Calculated properties

r²SCAN+rVV10 predicts that Sr4BiPO [I4mm] has a phonon free energy Fph(50 K) of 26 meV/atom, a phonon free energy Fph(100 K) of 20 meV/atom, a phonon free energy Fph(200 K) of -4 meV/atom, a phonon free energy Fph(298 K) of -40 meV/atom, a phonon free energy Fph(600 K) of -192 meV/atom and a phonon free energy Fph(1000 K) of -454 meV/atom.
DFT (r2SCAN) predicts that α-CdCrO4 has a phonon free energy Fph(50 K) of 71 meV/atom, a phonon free energy Fph(100 K) of 69 meV/atom, a phonon free energy Fph(200 K) of 57 meV/atom, a phonon free energy Fph(298 K) of 38 meV/atom, a phonon free energy Fph(600 K) of -57 meV/atom and a phonon free energy Fph(1000 K) of -236 meV/atom.
DFT (r2SCAN) gives AlCa2O6Pt [P21/c, No. 14] a phonon free energy Fph(50 K) of 67 meV/atom, a phonon free energy Fph(100 K) of 66 meV/atom, a phonon free energy Fph(200 K) of 59 meV/atom, a phonon free energy Fph(298 K) of 44 meV/atom, a phonon free energy Fph(600 K) of -36 meV/atom and a phonon free energy Fph(1000 K) of -199 meV/atom.
DFT (r2SCAN) gives samsonite (Ag4MnS6Sb2) a phonon free energy Fph(50 K) of 27 meV/atom, a phonon free energy Fph(100 K) of 21 meV/atom, a phonon free energy Fph(200 K) of -4 meV/atom, a phonon free energy Fph(298 K) of -40 meV/atom, a phonon free energy Fph(600 K) of -193 meV/atom and a phonon free energy Fph(1000 K) of -456 meV/atom.
DFT (r2SCAN) gives InLa5S8 [I-4, No. 82] a phonon free energy Fph(50 K) of 28 meV/atom, a phonon free energy Fph(100 K) of 24 meV/atom, a phonon free energy Fph(200 K) of 3 meV/atom, a phonon free energy Fph(298 K) of -29 meV/atom, a phonon free energy Fph(600 K) of -170 meV/atom and a phonon free energy Fph(1000 K) of -417 meV/atom.
r²SCAN+rVV10 predicts that As2Ba3P [P-62m, No. 189] has a phonon free energy Fph(50 K) of 21 meV/atom, a phonon free energy Fph(100 K) of 14 meV/atom, a phonon free energy Fph(200 K) of -13 meV/atom, a phonon free energy Fph(298 K) of -51 meV/atom, a phonon free energy Fph(600 K) of -214 meV/atom and a phonon free energy Fph(1000 K) of -490 meV/atom.
r²SCAN+rVV10 gives Mg3MnTe4 [P-4m2, No. 115] a phonon free energy Fph(50 K) of 27 meV/atom, a phonon free energy Fph(100 K) of 20 meV/atom, a phonon free energy Fph(200 K) of -4 meV/atom, a phonon free energy Fph(298 K) of -40 meV/atom, a phonon free energy Fph(600 K) of -192 meV/atom and a phonon free energy Fph(1000 K) of -454 meV/atom.
r²SCAN+U gives CaMoO3 [P21/c, No. 14] a phonon free energy Fph(50 K) of 63 meV/atom, a phonon free energy Fph(100 K) of 62 meV/atom, a phonon free energy Fph(200 K) of 53 meV/atom, a phonon free energy Fph(298 K) of 37 meV/atom, a phonon free energy Fph(600 K) of -49 meV/atom and a phonon free energy Fph(1000 K) of -219 meV/atom.
DFT (r2SCAN) gives CaNa2O12V4 [P4/nbm, No. 125] a phonon free energy Fph(50 K) of 72 meV/atom, a phonon free energy Fph(100 K) of 70 meV/atom, a phonon free energy Fph(200 K) of 60 meV/atom, a phonon free energy Fph(298 K) of 42 meV/atom, a phonon free energy Fph(600 K) of -46 meV/atom and a phonon free energy Fph(1000 K) of -218 meV/atom.
DFT (r2SCAN) predicts that InO6OsSr2 [P21/c, No. 14] has a phonon free energy Fph(50 K) of 57 meV/atom, a phonon free energy Fph(100 K) of 55 meV/atom, a phonon free energy Fph(200 K) of 43 meV/atom, a phonon free energy Fph(298 K) of 23 meV/atom, a phonon free energy Fph(600 K) of -76 meV/atom and a phonon free energy Fph(1000 K) of -264 meV/atom.
r²SCAN+rVV10 gives C2H8B2F6LiNO [Cmcm] a phonon free energy Fph(50 K) of 182 meV/atom, a phonon free energy Fph(100 K) of 181 meV/atom, a phonon free energy Fph(200 K) of 174 meV/atom, a phonon free energy Fph(298 K) of 163 meV/atom, a phonon free energy Fph(600 K) of 107 meV/atom and a phonon free energy Fph(1000 K) of -10 meV/atom.
r²SCAN+rVV10 predicts that BaAl2Te4 [P4/nbm] has a phonon free energy Fph(50 K) of 26 meV/atom, a phonon free energy Fph(100 K) of 19 meV/atom, a phonon free energy Fph(200 K) of -7 meV/atom, a phonon free energy Fph(298 K) of -45 meV/atom, a phonon free energy Fph(600 K) of -202 meV/atom and a phonon free energy Fph(1000 K) of -470 meV/atom.